Calculated properties

Q: What does DFT-PBEsol give for SrMnGa3 in Pm-3m?
A: The ΘD (elastic) is 314.0 K.

Q: What does DFT (LDA) give for AgSbSn in R-3m?
A: The volume per atom is 25 Å3/atom.

Task: estimate the PET-MAD-S 1.6 (machine-learned potential) result for WCo3Si5 in I-4m2 (-0.8% (001) biaxial strain).
Answer: elastic strain energy 1.467 meV atom⁻¹ and mean in-plane stress (negative in compression) -2.249 GPa

Q: What does HSEsol give for TiV4Cr in F-43m?
A: The volume per atom is 13 Å3/atom.